Relaxed structures from a DFT study of (CH3)2NNH2 adsorbed on Rh(111) precovered with 1.9 (EtCp) per nm²

They can include metastable forms and reference structures, such as a clean host or a free molecule. Learned potentials proposed many of the starting structures, and made any amorphous part.

A slab (C23H35N2Rh100), relaxed in rev-vdW-DF2 with the first 50 atoms held:
160
Lattice="13.4753 0 0 -6.7377 11.67 0 0 0 25" pbc="T T F"
Rh 0 1.556 6
Rh 2.695 1.556 6
Rh 5.39 1.556 6
Rh 8.085 1.556 6
Rh 10.78 1.556 6
Rh -1.347 3.89 6
Rh 1.348 3.89 6
Rh 4.043 3.89 6
Rh 6.738 3.89 6
Rh 9.433 3.89 6
Rh -2.695 6.224 6
Rh 0 6.224 6
Rh 2.695 6.224 6
Rh 5.39 6.224 6
Rh 8.085 6.224 6
Rh -4.043 8.558 6
Rh -1.347 8.558 6
Rh 1.348 8.558 6
Rh 4.043 8.558 6
Rh 6.738 8.558 6
Rh -5.39 10.892 6
Rh -2.695 10.892 6
Rh 0 10.892 6
Rh 2.695 10.892 6
Rh 5.39 10.892 6
Rh 1.348 0.778 8.2
Rh 4.043 0.778 8.2
Rh 6.738 0.778 8.2
Rh 9.433 0.778 8.2
Rh 12.128 0.778 8.2
Rh 0 3.112 8.2
Rh 2.695 3.112 8.2
Rh 5.39 3.112 8.2
Rh 8.085 3.112 8.2
Rh 10.78 3.112 8.2
Rh -1.347 5.446 8.2
Rh 1.348 5.446 8.2
Rh 4.043 5.446 8.2
Rh 6.738 5.446 8.2
Rh 9.433 5.446 8.2
Rh -2.695 7.78 8.2
Rh 0 7.78 8.2
Rh 2.695 7.78 8.2
Rh 5.39 7.78 8.2
Rh 8.085 7.78 8.2
Rh -4.043 10.114 8.2
Rh -1.347 10.114 8.2
Rh 1.348 10.114 8.2
Rh 4.043 10.114 8.2
Rh 6.738 10.114 8.2
Rh 5.392 0.001 10.34
Rh -5.38 9.346 10.346
Rh -0.003 0.027 10.375
Rh 2.694 0.017 10.37
Rh 8.087 0.01 10.377
Rh 10.782 0.013 10.362
Rh -1.34 2.333 10.4
Rh 1.348 2.334 10.375
Rh 4.035 2.331 10.367
Rh 6.755 2.331 10.37
Rh 9.437 2.336 10.376
Rh -0.006 4.667 10.394
Rh 2.679 4.66 10.354
Rh 5.391 4.68 10.392
Rh 8.109 4.657 10.371
Rh 10.781 4.663 10.396
Rh -4.03 6.994 10.355
Rh -1.347 6.998 10.375
Rh 1.324 6.99 10.368
Rh 4.033 6.994 10.355
Rh 6.735 6.991 10.365
Rh -2.673 9.331 10.373
Rh -0.009 9.328 10.375
Rh 2.705 9.328 10.393
Rh 5.386 9.342 10.361
Rh 5.388 1.539 12.501
Rh -1.348 3.888 12.498
Rh 4.067 3.896 12.498
Rh 6.716 3.913 12.504
Rh 2.675 6.213 12.488
Rh 8.082 6.241 12.509
Rh -4.067 8.577 12.505
Rh 1.361 8.569 12.509
Rh 6.771 8.576 12.486
Rh -5.385 10.864 12.5
Rh -2.679 10.9 12.51
Rh -0.017 10.9 12.515
Rh 2.69 10.866 12.514
Rh 5.385 10.885 12.52
Rh 10.771 1.53 12.595
Rh 1.363 3.891 12.599
Rh -2.72 6.245 12.586
Rh 5.38 6.236 12.634
Rh 4.043 8.548 12.612
Rh 2.724 1.546 12.695
Rh 8.053 1.542 12.722
Rh 9.417 3.895 12.71
Rh -0.002 6.238 12.722
Rh -1.352 8.594 12.737
Rh 0.006 1.533 12.752
C 10.264 1.78 14.632
C 1.42 3.327 14.633
C -2.286 6.541 14.624
C 2.176 1.075 14.74
C 8.898 1.22 14.701
C 0.252 2.419 14.72
C 2.607 2.445 14.679
C 10.098 3.248 14.688
C 8.695 3.559 14.732
C -0.926 5.962 14.69
C -2.099 8.005 14.7
N 4.546 8.161 14.663
C 0.694 1.046 14.808
C 7.931 2.287 14.769
H 3.091 6.02 14.846
N 5.055 6.779 14.807
C 0.034 7.029 14.762
C -0.694 8.321 14.812
H 5.342 8.803 14.796
H 3.584 2.784 15.028
H -0.36 10.447 15.022
H 5.81 11.298 14.991
H 8.708 0.213 15.072
H 2.794 0.261 15.118
H 10.871 3.906 15.083
H -0.734 4.961 15.076
H 7.055 7.367 15.118
H -2.885 8.666 15.076
H 1.921 9.406 15.108
H 6.106 1.253 15.24
H 11.063 1.298 15.204
H -0.694 2.748 15.152
H 5.952 3.009 15.151
H 1.421 4.259 15.212
H 8.292 4.482 15.154
H -3.112 6.081 15.179
H 1.03 6.913 15.187
H -5.547 9.927 15.156
H 3.83 8.349 15.384
C 6.615 2.197 15.503
H 4.348 4.938 15.505
C 4.007 5.98 15.463
C 6.279 6.777 15.631
C -0.188 9.518 15.601
C 6.672 11.656 15.593
H 6.623 5.737 15.707
C 1.281 9.443 16.012
C -5.969 10.455 16.032
H 12.975 0.473 16.487
H 3.812 6.359 16.487
H -0.814 9.611 16.51
H 6.073 7.179 16.642
H 1.482 8.555 16.634
H 6.884 9.742 16.596
H 1.566 10.329 16.599
H -5.137 10.754 16.689
C 6.803 2.288 17.025
H 7.294 3.232 17.312
H 7.43 1.462 17.394
H 5.833 2.238 17.544

A slab (C23H35N2Rh100), relaxed in rev-vdW-DF2 with the first 50 atoms held:
160
Lattice="13.4753 0 0 -6.7377 11.67 0 0 0 25" pbc="T T F"
Rh 0 1.556 6
Rh 2.695 1.556 6
Rh 5.39 1.556 6
Rh 8.085 1.556 6
Rh 10.78 1.556 6
Rh -1.347 3.89 6
Rh 1.348 3.89 6
Rh 4.043 3.89 6
Rh 6.738 3.89 6
Rh 9.433 3.89 6
Rh -2.695 6.224 6
Rh 0 6.224 6
Rh 2.695 6.224 6
Rh 5.39 6.224 6
Rh 8.085 6.224 6
Rh -4.043 8.558 6
Rh -1.347 8.558 6
Rh 1.348 8.558 6
Rh 4.043 8.558 6
Rh 6.738 8.558 6
Rh -5.39 10.892 6
Rh -2.695 10.892 6
Rh 0 10.892 6
Rh 2.695 10.892 6
Rh 5.39 10.892 6
Rh 1.348 0.778 8.2
Rh 4.043 0.778 8.2
Rh 6.738 0.778 8.2
Rh 9.433 0.778 8.2
Rh 12.128 0.778 8.2
Rh 0 3.112 8.2
Rh 2.695 3.112 8.2
Rh 5.39 3.112 8.2
Rh 8.085 3.112 8.2
Rh 10.78 3.112 8.2
Rh -1.347 5.446 8.2
Rh 1.348 5.446 8.2
Rh 4.043 5.446 8.2
Rh 6.738 5.446 8.2
Rh 9.433 5.446 8.2
Rh -2.695 7.78 8.2
Rh 0 7.78 8.2
Rh 2.695 7.78 8.2
Rh 5.39 7.78 8.2
Rh 8.085 7.78 8.2
Rh -4.043 10.114 8.2
Rh -1.347 10.114 8.2
Rh 1.348 10.114 8.2
Rh 4.043 10.114 8.2
Rh 6.738 10.114 8.2
Rh 5.393 0.001 10.339
Rh -5.38 9.345 10.347
Rh -0.003 0.025 10.373
Rh 2.693 0.021 10.372
Rh 8.088 0.009 10.375
Rh 10.782 0.013 10.362
Rh -1.343 2.336 10.395
Rh 1.347 2.336 10.375
Rh 4.034 2.331 10.37
Rh 6.756 2.331 10.372
Rh 9.437 2.335 10.377
Rh -0.005 4.668 10.396
Rh 2.681 4.661 10.354
Rh 5.392 4.68 10.395
Rh 8.109 4.656 10.373
Rh 10.78 4.663 10.398
Rh -4.03 6.992 10.357
Rh -1.348 6.997 10.376
Rh 1.324 6.989 10.368
Rh 4.034 6.993 10.354
Rh 6.735 6.992 10.368
Rh -2.677 9.331 10.369
Rh -0.009 9.326 10.373
Rh 2.704 9.328 10.389
Rh 5.385 9.342 10.363
Rh 5.388 1.541 12.502
Rh -1.349 3.891 12.496
Rh 4.067 3.894 12.503
Rh 6.717 3.912 12.508
Rh 2.678 6.213 12.489
Rh 8.084 6.238 12.511
Rh -4.069 8.578 12.504
Rh 1.364 8.571 12.506
Rh 6.771 8.577 12.493
Rh -5.394 10.862 12.5
Rh -2.68 10.901 12.501
Rh -0.016 10.902 12.507
Rh 2.69 10.861 12.515
Rh 5.385 10.884 12.521
Rh 10.772 1.527 12.591
Rh 1.37 3.893 12.601
Rh -2.718 6.243 12.596
Rh 5.383 6.239 12.638
Rh 4.043 8.545 12.601
Rh 0.005 1.538 12.717
Rh 2.724 1.541 12.722
Rh 8.054 1.536 12.726
Rh 9.417 3.89 12.721
Rh 0.002 6.239 12.726
Rh -1.354 8.595 12.724
C 10.281 1.757 14.632
C 1.409 3.333 14.637
C -2.269 6.547 14.634
C 0.676 1.074 14.739
C 8.919 1.188 14.703
C 0.23 2.439 14.698
C 2.587 2.44 14.703
C 10.104 3.225 14.695
C 8.699 3.526 14.744
C -0.902 5.982 14.702
C 0.047 7.06 14.748
C -2.099 8.013 14.7
N 4.494 8.167 14.654
C 2.16 1.064 14.77
C 7.944 2.248 14.777
N 5.065 6.808 14.81
C -0.697 8.345 14.777
H 5.242 8.853 14.834
H 3.143 5.952 14.874
H 8.734 0.175 15.07
H -0.729 2.77 15.096
H 3.556 2.778 15.078
H 10.872 3.889 15.09
H -0.701 4.988 15.102
H 7.03 7.516 15.098
H -2.893 8.671 15.062
H 0.094 0.246 15.152
H 6.138 1.189 15.245
H 11.091 1.273 15.191
H 5.955 2.943 15.164
H 1.411 4.267 15.214
H 8.289 4.443 15.172
H -3.089 6.08 15.193
H 1.045 6.979 15.185
H 0.894 9.716 15.201
H -0.715 10.443 15.229
H -4.224 10.666 15.204
H -2.765 11.664 15.191
H 3.729 8.306 15.333
C 6.631 2.139 15.513
H 4.458 4.943 15.533
C 4.064 5.966 15.485
C -0.15 9.54 15.52
C -3.824 11.652 15.504
C 6.297 6.881 15.621
H 6.707 5.865 15.694
H 3.86 6.345 16.507
H 6.077 7.273 16.633
C 2.815 0.152 17.027
C 6.816 2.224 17.036
C -0.217 9.348 17.042
H 3.244 1.115 17.344
H 7.287 3.175 17.33
H 1.767 0.126 17.363
H 7.461 1.408 17.399
H 0.357 8.463 17.359
H -1.257 9.207 17.375
H -3.378 11.018 17.547
H 5.847 2.147 17.554
H 0.193 10.226 17.566

A slab (C23H35N2Rh100), relaxed in rev-vdW-DF2 with the first 50 atoms held:
160
Lattice="13.4753 0 0 -6.7377 11.67 0 0 0 25" pbc="T T F"
Rh 0 1.556 6
Rh 2.695 1.556 6
Rh 5.39 1.556 6
Rh 8.085 1.556 6
Rh 10.78 1.556 6
Rh -1.347 3.89 6
Rh 1.348 3.89 6
Rh 4.043 3.89 6
Rh 6.738 3.89 6
Rh 9.433 3.89 6
Rh -2.695 6.224 6
Rh 0 6.224 6
Rh 2.695 6.224 6
Rh 5.39 6.224 6
Rh 8.085 6.224 6
Rh -4.043 8.558 6
Rh -1.347 8.558 6
Rh 1.348 8.558 6
Rh 4.043 8.558 6
Rh 6.738 8.558 6
Rh -5.39 10.892 6
Rh -2.695 10.892 6
Rh 0 10.892 6
Rh 2.695 10.892 6
Rh 5.39 10.892 6
Rh 1.348 0.778 8.2
Rh 4.043 0.778 8.2
Rh 6.738 0.778 8.2
Rh 9.433 0.778 8.2
Rh 12.128 0.778 8.2
Rh 0 3.112 8.2
Rh 2.695 3.112 8.2
Rh 5.39 3.112 8.2
Rh 8.085 3.112 8.2
Rh 10.78 3.112 8.2
Rh -1.347 5.446 8.2
Rh 1.348 5.446 8.2
Rh 4.043 5.446 8.2
Rh 6.738 5.446 8.2
Rh 9.433 5.446 8.2
Rh -2.695 7.78 8.2
Rh 0 7.78 8.2
Rh 2.695 7.78 8.2
Rh 5.39 7.78 8.2
Rh 8.085 7.78 8.2
Rh -4.043 10.114 8.2
Rh -1.347 10.114 8.2
Rh 1.348 10.114 8.2
Rh 4.043 10.114 8.2
Rh 6.738 10.114 8.2
Rh -2.692 4.672 10.342
Rh 1.346 11.665 10.343
Rh 2.697 -0.001 10.372
Rh 10.785 0 10.373
Rh 1.36 2.336 10.379
Rh 4.026 2.334 10.377
Rh 6.73 2.343 10.356
Rh 9.446 2.332 10.367
Rh 12.126 2.324 10.386
Rh 0 4.679 10.376
Rh 2.694 4.678 10.359
Rh 5.386 4.688 10.374
Rh 8.084 4.691 10.373
Rh -1.33 6.995 10.375
Rh 1.347 7.001 10.374
Rh 4.048 6.993 10.391
Rh 6.74 7.004 10.374
Rh 9.422 7.005 10.381
Rh -5.392 9.341 10.376
Rh -2.695 9.343 10.386
Rh 0.014 9.323 10.368
Rh 2.689 9.325 10.384
Rh 5.393 9.328 10.362
Rh -6.727 11.665 10.358
Rh -1.362 11.659 10.37
Rh -0.018 1.571 12.509
Rh 5.422 1.57 12.502
Rh 8.073 1.558 12.508
Rh -1.365 3.889 12.521
Rh 1.341 3.875 12.511
Rh 4.036 3.901 12.512
Rh 6.735 3.862 12.506
Rh 9.439 3.891 12.503
Rh -2.696 6.2 12.516
Rh -4.012 8.543 12.502
Rh -1.354 8.569 12.503
Rh 4.041 8.594 12.497
Rh 0.015 10.906 12.509
Rh 2.678 10.902 12.518
Rh 5.395 10.895 12.513
Rh 2.692 6.217 12.58
Rh 6.734 8.576 12.58
Rh -5.395 10.899 12.597
Rh 2.697 1.583 12.72
Rh 10.769 1.552 12.678
Rh -0.024 6.201 12.743
Rh 5.393 6.216 12.713
Rh 8.104 6.213 12.739
Rh 1.336 8.568 12.719
Rh -2.679 10.895 12.706
C 2.26 6.506 14.62
C 6.749 8.061 14.614
C -4.897 11.155 14.632
C 4.149 0.042 14.73
C 1.985 0.953 14.699
C 0.93 5.878 14.702
C 5.578 7.167 14.683
C 7.932 7.179 14.689
C 2.018 7.968 14.69
C 0.598 8.2 14.746
C -3.517 10.614 14.697
C 3.378 1.312 14.766
N 10.682 1.798 14.83
C 6.028 5.804 14.762
C 7.511 5.802 14.811
C -0.095 6.887 14.809
H 2.746 11.048 14.782
H 5.278 11.163 14.882
H 9.84 2.377 14.953
H 11.487 2.408 15.03
H -2.25 7 14.973
H 1.187 1.603 15.069
H 4.902 2.767 15.142
H 7.324 2.941 15.066
H 9.262 4.598 15.1
H 0.808 4.852 15.055
H 4.619 7.518 15.058
H 8.888 7.533 15.085
H 2.759 8.669 15.078
H -3.297 9.617 15.085
H -1.575 11.649 15.133
H 5.433 4.99 15.178
H 3.088 6.055 15.181
H 6.732 9 15.177
H 0.142 9.1 15.168
H -5.691 10.669 15.207
H 3.249 3.388 15.271
H -1.629 4.589 15.323
C 3.891 2.52 15.508
C 8.312 4.805 15.629
C -1.378 6.72 15.599
H 8.56 0.578 15.743
C 2.732 11.632 15.743
C 11.878 0.024 15.861
N 10.649 0.795 15.882
H 12.741 0.688 16.02
C 7.607 3.499 15.979
C -1.579 5.313 16.156
H -1.354 7.448 16.434
H 8.265 2.86 16.59
H 6.695 3.675 16.569
H 8.599 5.314 16.571
H 2.702 10.931 16.589
H -2.515 5.245 16.727
H 5.102 10.957 16.674
H -0.752 5.022 16.823
C 3.923 2.287 17.026
H 4.587 1.448 17.286
H 2.918 2.052 17.41
H 4.287 3.183 17.553

A slab (C23H35N2Rh100), relaxed in rev-vdW-DF2 with the first 50 atoms held:
160
Lattice="13.4753 0 0 -6.7377 11.67 0 0 0 25" pbc="T T F"
Rh 0 1.556 6
Rh 2.695 1.556 6
Rh 5.39 1.556 6
Rh 8.085 1.556 6
Rh 10.78 1.556 6
Rh -1.347 3.89 6
Rh 1.348 3.89 6
Rh 4.043 3.89 6
Rh 6.738 3.89 6
Rh 9.433 3.89 6
Rh -2.695 6.224 6
Rh 0 6.224 6
Rh 2.695 6.224 6
Rh 5.39 6.224 6
Rh 8.085 6.224 6
Rh -4.043 8.558 6
Rh -1.347 8.558 6
Rh 1.348 8.558 6
Rh 4.043 8.558 6
Rh 6.738 8.558 6
Rh -5.39 10.892 6
Rh -2.695 10.892 6
Rh 0 10.892 6
Rh 2.695 10.892 6
Rh 5.39 10.892 6
Rh 1.348 0.778 8.2
Rh 4.043 0.778 8.2
Rh 6.738 0.778 8.2
Rh 9.433 0.778 8.2
Rh 12.128 0.778 8.2
Rh 0 3.112 8.2
Rh 2.695 3.112 8.2
Rh 5.39 3.112 8.2
Rh 8.085 3.112 8.2
Rh 10.78 3.112 8.2
Rh -1.347 5.446 8.2
Rh 1.348 5.446 8.2
Rh 4.043 5.446 8.2
Rh 6.738 5.446 8.2
Rh 9.433 5.446 8.2
Rh -2.695 7.78 8.2
Rh 0 7.78 8.2
Rh 2.695 7.78 8.2
Rh 5.39 7.78 8.2
Rh 8.085 7.78 8.2
Rh -4.043 10.114 8.2
Rh -1.347 10.114 8.2
Rh 1.348 10.114 8.2
Rh 4.043 10.114 8.2
Rh 6.738 10.114 8.2
Rh 2.688 4.663 10.338
Rh 8.088 4.668 10.344
Rh 0.004 0.004 10.374
Rh 2.695 0.007 10.378
Rh -1.342 2.327 10.389
Rh 1.346 2.325 10.373
Rh 4.037 2.323 10.374
Rh 6.755 2.326 10.375
Rh 9.428 2.329 10.374
Rh -2.694 4.68 10.375
Rh -0.002 4.684 10.373
Rh 5.391 4.682 10.382
Rh -4.027 6.997 10.375
Rh -1.346 7.004 10.372
Rh 1.331 7.009 10.371
Rh 4.04 7.002 10.353
Rh 6.734 7.004 10.364
Rh -5.379 9.347 10.357
Rh -2.68 9.337 10.36
Rh 0.003 9.341 10.381
Rh 2.7 9.334 10.412
Rh 5.382 9.341 10.362
Rh -1.335 11.666 10.359
Rh 1.353 11.666 10.379
Rh 4.03 11.661 10.373
Rh 5.377 1.579 12.496
Rh 10.79 1.574 12.51
Rh -1.359 3.875 12.498
Rh 1.36 3.916 12.506
Rh 4.053 3.898 12.502
Rh 6.744 3.914 12.519
Rh 9.406 3.906 12.515
Rh 2.679 6.2 12.487
Rh 8.079 6.217 12.514
Rh 1.362 8.542 12.503
Rh -4.065 8.57 12.5
Rh 6.77 8.573 12.484
Rh -2.679 10.884 12.51
Rh 5.386 10.875 12.514
Rh 5.385 6.221 12.632
Rh 4.058 8.533 12.611
Rh -1.366 8.574 12.595
Rh -5.382 10.878 12.611
Rh -0.018 10.914 12.61
Rh -0.018 1.559 12.71
Rh 2.718 1.577 12.699
Rh 8.077 1.587 12.741
Rh -2.719 6.213 12.736
Rh 0.002 6.223 12.712
Rh 2.702 10.887 12.707
C -1.39 8.038 14.634
C 0.478 11.234 14.642
C 0.204 0.653 14.687
C 2.559 0.696 14.677
C 0.615 2.03 14.722
C 2.095 2.057 14.717
C -0.605 5.796 14.741
C -2.548 7.12 14.713
C -0.191 7.172 14.691
N 4.588 8.111 14.677
C 1.816 10.602 14.686
C -5.34 11.437 14.66
C 2.824 11.63 14.732
C 7.445 1.031 14.753
C 8.868 1.263 14.752
C -2.09 5.755 14.781
N 5.074 6.72 14.796
H 5.407 8.734 14.768
H 3.082 6.022 14.867
H 5.457 1.827 14.99
H 12.723 0.299 15.082
H 3.531 0.372 15.061
H 2.664 2.892 15.129
H 7.087 7.266 15.097
H -3.518 7.444 15.099
H 0.771 7.532 15.063
H 1.955 9.583 15.055
H 3.824 11.502 15.15
H 9.332 2.161 15.164
H 0.017 2.834 15.153
H 11.046 3.677 15.188
H 0.001 4.996 15.173
H -1.415 8.979 15.195
H -0.343 10.788 15.217
H 6.755 2.982 15.298
H 9.591 4.68 15.258
H -4.416 9.621 15.339
H 4.326 4.875 15.439
H 3.923 8.313 15.442
H 7.299 9.602 15.388
C 6.459 1.93 15.457
C 10.663 4.658 15.526
C 4.017 5.929 15.45
H 6.647 5.627 15.637
C 6.31 6.673 15.605
C -5.297 10.238 15.59
H 3.867 6.276 16.493
H 6.123 7.049 16.63
C 6.365 1.62 16.959
C -2.644 4.794 17.047
H 6.029 0.587 17.134
C -5.261 10.635 17.073
H -1.582 4.758 17.334
H -6.144 11.233 17.347
H -4.368 11.238 17.299
H 7.344 1.742 17.447
H -3.054 5.752 17.404
H 5.649 2.295 17.452
H 10.31 3.98 17.573
H -5.239 9.744 17.72
